Simulation summary

compound, space group, system, theory, remark, result
single Mg-for-Si substitution in the terminating Ni/Si plane of NiSi(111), -, lattice constants ordered b < a < c, RPBE on rescaled rev-vdW-DF2 geometries, the same calculation in rev-vdW-DF2 missed its lab check on pure metals, Mg-for-Si substitution energy vs. solid magnesium and silicon -0.18 eV; segregation energy relative to the equivalent site 4.9 Å below the surface (negative if this site is favored) -0.78 eV
BH3 adsorbate on a bare m-ZrO2(-111) slab, -, "non-dissociative adsorption, θ = 0.75 nm⁻²", r2SCAN+rVV10, -, "min. d(B–Zr), adsorbate B to surface Zr 2.75 Å; min. d(H–Zr), adsorbate H to surface Zr 2.14 Å; min. d(B–O), adsorbate B to surface O 1.48 Å; largest B-H bond length change upon adsorption 0.085 Å"
Si(001)/Si4O5N2 interface, -, "Si dangling bond (backed by three Si, a model of the Pb1 centre) near the interface, 1.0 Å into the Si from interface 2, total charge 0, reaction: among the atoms of Si-F + H2O, a step that breaks Si-F and Si-O and forms Si-O and Si-F", RPBE + transition-state theory with a kT/h prefactor, one path at one site in one model; a more direct path may be much lower; not checked against measurements, log10 of the forward rate per second (at 125 °C) -16.8; log10 of the forward rate per second (at 400 °C) -4.4; log10 of the reverse rate per second (at 125 °C) -6.3; log10 of the reverse rate per second (at 400 °C) 1.8
a-SiO2 with CH3 bonded to surface Si at 4.1 groups/nm², -, "C atom (in C6H10; bonded to 3 H and C; one of 2 alike) of reacted 3-hexyne (turned into C7H13 (with CH3 from the slab, on Si)), 0.69 nm⁻² coverage", HSE06 ΔSCF on r2SCAN+rVV10 geometries, "its lab check passed, but had no case like this; one small patch, and a learned potential made the glass; other products may be lower", BE(C 1s) relative to E_vac of the surface prior to adsorption (single-line experimental calibration) 289.35 eV
Zn2SnO4, P4122, "Hf on Zn's site, on the 4a site with 6 O neighbours at a mean 2.13 Å", HSE06, -, distance between Hf and its nearest neighbor O in the +2 charge state 2.02 Å; magnitude of the Hf displacement from its lattice site for defect charge +2 0.05 Å
N1 Zr1, Fm-3m, tin interstitial migration, optB86b-vdW on r2SCAN geometries, not checked against measurements, "3D migration barrier 2.94 eV; E_sol of Sn at the highest saddle point (μ_Sn = E_bulk) 15.11 eV; energy of the true interstitial relative to the lowest-energy configuration, in which it occupies a host site 2.57 eV; interstitial migration energy E_m along a path that never takes a substitutional site 0.39 eV"
amorphous Ga2O3, -, "O atom (bonded to 3 Ga at 1.86 to 1.91 Å) (the lower in coupling of 2 such), defect-free, quenched sample 2", LAK on r2SCAN geometries, such values missed their lab check; a learned potential made the glass, C_Q (e²qQ/h) of ¹⁷O 3.67 MHz
cyclo[C(CHCH)CH(O)CHCHCHCH]_ad + O_ad → cyclo[C(CHC)CH(O)CHCHCHCH]_ad + OH_ad on the (10-11) surface of Ru, -, -, harmonic transition-state theory on RPBE//rev-vdW-DF2, -, log10 of the forward rate constant in site⁻¹ s⁻¹ at 200 °C and unit coverages 0.4; log10 of the forward rate constant in site⁻¹ s⁻¹ at 300 °C and unit coverages 2.5; log10 of the forward rate constant in site⁻¹ s⁻¹ at 400 °C and unit coverages 4.0; log10 of the backward rate constant in site⁻¹ s⁻¹ at 300 °C and unit coverages 3.8
clean (110) surface of GaAs, -, "C atom (in C2H5Zn; bonded to 2 H, C and Zn) of reacted ZnEt2 (split into C2H5Zn (on As) and C2H5 (on Ga)), 0.74 nm⁻² coverage", PBEsol ΔSCF on r2SCAN+rVV10 geometries, "its lab check passed, but had no case like this; other products may be lower", BE(C 1s) relative to E_vac of the surface prior to adsorption (single-line experimental calibration) 288.71 eV
bare Ru(0001) compared with β-Si3N4(0001) terminated by 6.0 OH and 6.0 NH groups per nm², -, "initial uptake of (2,4-dimethylpentadienyl)(ethylcyclopentadienyl)ruthenium with no inhibitor, precursor partial pressure 10 Pa", transition-state theory on optB88-vdW//r2SCAN+rVV10 (no better than guessing on published processes), "r2SCAN+rVV10 missed its lab check on sticking probabilities; first steps on ideal surfaces, not a film's selectivity; the slab has a lower form; this approach missed its lab check on selectivity; uptake on Ru(0001) may be too high", "log₁₀(r(Ru(0001))/r(hydroxylated Si3N4)), T = 150 °C 9.7; log₁₀(r(Ru(0001))/r(hydroxylated Si3N4)), T = 250 °C 7.5; log₁₀(r(Ru(0001))/r(hydroxylated Si3N4)), T = 350 °C 6.0"
diamond cubic Si, Fd-3m, "monovacancy paired with substitutional gallium (VSi–GaSi), charge 0, spin 1/2, about Cs symmetry, nucleus: Ga with 3 Si at 2.37 to 2.38 Å, part of the defect, 4.06 Å from the atom with the most spin", DD-PBE0 on HSE06 geometries, -, Voronoi atomic spin population ρ 0.004 electrons
O vacancy with added 2 H near the interface of amorphous SiO2 on amorphous InGaZnO4 (model 2), -, 3.2 Å from interface 1 on the amorphous InGaZnO4 side, r2SCAN, one site in one model; the passivant doesn't stay bonded at the defect; the defect moves or rebonds away from this site; an unsure charge correction; its depth differs with its charge; not checked against measurements, "total binding energy with respect to 2 isolated H atoms (positive = stable), Fermi level at the a-InGaZnO4 conduction band edge 6.68 eV"
F_O in amorphous In-Ga-Zn-O (In:Ga:Zn = 2:1:3), -, "on O site, pre-defect bond distances to Zn/In/In = 1.89/2.05/2.12 Å", DD-PBE0, a learned potential made the glass; not checked against measurements; one site in one model, "O-vacancy filling reaction energy vs. ½F2 (q_empty = 0, q_filled = +1, E_F at CBM, favorable below zero) -4.57 eV; O-vacancy filling reaction energy vs. ½F2 (q_empty = +2, q_filled = +1, E_F at CBM, favorable below zero) -4.89 eV"
amorphous InGaZnO4 (cooled at 3 K/ps), -, "O atom (neighbours Ga at 1.85 Å (which has 3 O), In at 2.18 Å (5 O), In at 2.20 Å (6 O); 3.18 Å from the defect) at an O vacancy (charge +1; the missing O was bonded to 1 Ga and 3 Zn; nearest metals Ga at 1.8 Å, Zn at 2.1 Å, Zn at 2.9 Å, Zn at 3.1 Å and Ga at 3.3 Å)", HSE06 on r2SCAN geometries, a learned potential made the glass; it may ionize in a larger cell; this form is never the stable one in HSE06, local s spin magnetization inside the PAW sphere 0.005 electrons; p-electron spin moment of the atom within its PAW sphere 0.052 electrons
wz-Ga0.75Sc0.25N with a cation-site Al concentration of 16.7%, -, "zero stress, one Ga28Sc12Al8N48 SQS supercell, coherent switching path through the planar layered-hexagonal structure", r2SCAN+rVV10, not checked against measurements, "switching barrier E_b 237.1 meV per formula unit; energy of the polarization-reversed state with respect to the starting state, for a fixed dopant arrangement 1.2 meV per formula unit"
4H-SiC, P6_3mc, "silver interstitial migration, path: the lowest for long-range travel within one plane, charge +1", HSE06, a rival form or path lies close; not checked against measurements, "volume of migration, defined as +∂E_m/∂p 1.6 Å3; dE_m/dε for in-plane biaxial strain, (001) plane (ε > 0 in tension) 73 meV/%; lower limit over orientations of the slope of hopping barrier versus tensile strain, uniaxial loading along [100] 17 meV/%; largest (most positive) strain coefficient of the migration energy among orientations, under uniaxial tension along [100] 51 meV/%"
rutile GeO2, P42/mnm, interstitial Zn, r2SCAN, this charge state isn't settled, distance between Zn and its nearest neighbor O in the +1 charge state 1.84 Å
LaF3(0001), -, "reaction La* + 3 F* + 3 H(Me2amd)(g) → La vacancy + La(Me2amd)3(g) + 3 HF(g) (Me2amd = N,N'-dimethylacetamidinate) at a top La atom (originally bonded to 9 F), 1.33 nm² cell", HSE06-D3(BJ)//r2SCAN+rVV10, r2SCAN+rVV10 missed its lab check on which materials etch, energy change of the overall reaction per etched atom 7.39 eV
CaCu5-type SrPt5, -, r2SCAN-optimized geometry, LAK + Boltzmann transport with a constant mean free path, the same calculation in r2SCAN missed its lab check; the mean Hall coefficient's sign depends on the scattering that is assumed, "normal Hall coefficient at 295 K (low field along a, negative for n-type conduction) -2.40 ×10⁻¹⁰ m³/C; ordinary weak-field Hall coefficient at 295 K with the field along the c axis (negative for electron-like carriers) -0.065 ×10⁻¹⁰ m³/C; direction-averaged ordinary low-field Hall coefficient R_H at 295 K (negative for electrons) -1.62 ×10⁻¹⁰ m³/C"
amorphous HfO2 surface bearing 6.7 OH groups per nm², -, "diethyl disulfide adsorbed, slab cell with a surface area of 1.19 nm²", rev-vdW-DF2//r2SCAN+rVV10, not checked against measurements; one patch of a glass that a learned potential made, "adsorption energy for molecular (undissociated) adsorption, negative if favorable -1.08 eV"
gaseous LaCl2(NMe2)⁻, -, "doublet, anion of: dichloro(dimethylamido)lanthanum", ωB97X-D3(BJ), -, central atom–ligand distance d(La–Cl) 2.690 Å; d(La–N) 2.294 Å; angle between two La–Cl bonds 119 deg; Cl–La–N angle 108 deg
otherwise hydrogen-terminated Si(001) 2x1 surface, -, "reaction CH3* + H* → CH4(g) (recombinative desorption) at neighbouring atoms of two dimers in one row (Ge-CH3 and Ge-H), lateral cell area of 2.36 nm²", r2SCAN+rVV10, "not checked against measurements; a state with two lone dangling bonds may have a lower, spin-polarized form", reaction energy with products at infinite separation 1.31 eV; reaction energy with products still adsorbed 1.17 eV; E_des of the gaseous product 0.14 eV
anatase TiO2 supercell of 8 formula units with 2 Y and 1 W substituting for Ti, -, "lowest-energy config. found, stress σ = 0, s.g. P1, ideal anatase axes a ≤ b", PBEsol on r2SCAN+rVV10 geometries, not checked against measurements; the anatase cell is partly reconstructed, "avg. W Born effective charge (BEC, aa component) 4.53 e; ⟨Z*_bb⟩ of W 7.00 e; average Born effective charge of W along the c axis 5.56 e; avg. O Born effective charge (BEC, aa component) -2.70 e; ⟨Z*_bb⟩ of O -2.86 e; average Born effective charge of O along the c axis -2.36 e"
adsorbed molybdenum cluster of 2 atoms on graphene, -, most stable flat-lying geometry, r2SCAN+rVV10, -, shortest Mo-Mo distance in the cluster 2.05 Å; shortest bond length to surface C 2.31 Å; total Bader charge of the cluster 0.77 e; Σm_Hirshfeld over the cluster atoms (spin only) 1.2 μB; adhesion energy relative to the free cluster frozen in its supported geometry (positive = bound) 0.53 eV